Calculated properties

tetragonal TiVRu2Si4 (#123) by PET-OMat-S (machine-learned potential) (remark: without LO-TO splitting) -> highest optical phonon frequency at Γ 369 cm-1
B1 zinc oxide, uniaxial [001] strain of +0.75% by HSE06 -> computed minimum direct band gap 3.682 eV [measured: unstrained ZnO (P63mc): band gap 3.2 eV (300 K)]